formula & space group & case & method & remark & result \\
\hline
(001)-oriented monoclinic silver metaborate surface & #15 & 5.7 Å film & PBEsol & - & EA 4.1 eV \\
TiNbCo4Al2 & P-4m2 & Ta substituting for Ti, 1 in 4 & PBEsol & - & ΔE_sub 0.7 eV \\
Ta2WSe2Te4 & P3m1 & As substituting for Se (site 1 of 2), 1 in 8 & r2SCAN+rVV10 & - & cell parameter a 3.548 Å; c lattice constant 21.13 Å; mean distance between the dopant and its 3 nearest neighbours 2.577 Å; change in average atomic volume -0.414 % \\
orthorhombic Ti3ZnAl & #63 & - & PBEsol & - & elastic Debye temperature θ_D 435.2 K \\
hexagonal Co3Ru3Ge2Si & #189 & - & r2SCAN+rVV10 & - & magnetic moment 0.7 μ_B/atom \\
Mo3S2Se4 & Cm & sheet, 1 layer & HISS & doubtful & EA 3.8 eV \\
Mo3Ir & Pm-3n & Ta substituting for Mo, 4.17% Ta & r2SCAN+SOC & doubtful: the cells may differ in a second way, such as a distortion that only some of them made, so their differences needn't come from the stated change & density of states N(E) averaged over approximately E_F ± 0.4 eV 0.993 states/eV per atom \\
monoclinic CsSiTe3 & #9 & P at the Si position (P_Si) (site 1 of 2), 1 in 8 & LDA & doubtful: it includes the strain energy of another functional's geometry & ΔE_sub 1.2 eV \\
Ge4Bi3SbS4Te6 & Cm & - & rev-vdW-DF2 & - & cell volume per atom 28 Å³ per atom \\
monoclinic RbBeI3 & #12 & neutral Rb vacancy (V_Rb), 30-atom cell & PBEsol & doubtful: the moment doesn't fit the electron count, so bands are partly filled on this k-mesh & total spin magnetic moment of the cell 0.796 μ_B; maximum local spin moment 0.046 μ_B \\
rhombohedral Ba4HfO6 & #167 & Sb at the Hf position (Sb_Hf), 1 in 4 & HSE06 & - & computed max. energy gap near E_F 2.835 eV; computed HOMO-LUMO gap 0.921 eV; total spin magnetic moment of the cell 1 μ_B; maximum local spin moment 0.195 μ_B \\
Ca2OsInO6 & P21/c & neutral Ca-on-In antisite, 40-atom cell & r2SCAN+D3(BJ)-ATM & not the ground state & total spin magnetic moment of the cell 11 μ_B; maximum local spin moment 1.500 μ_B \\
Ge5SSe3Te & R3m & (11-20) surface, 7.9 Å film & LDA & - & IP 5.1 eV \\
tetragonal V2NiCu & #123 & - & vdW-DF3-opt1 & - & density of states N(E) averaged over approximately E_F ± 0.2 eV 0.965 states/eV per atom; mean carrier speed at the Fermi energy 3.353 10⁵ m/s \\
NiAl5 & - & (110) film, about 8 Å thick, with Cu for the outermost Al & r2SCAN & - & density of states N(E) averaged over approximately E_F ± 0.2 eV 0.400 states/eV per atom \\
Sc3NiGa3Ge2 & P-62m & - & r2SCAN & - & cell volume per atom 17 Å³ per atom \\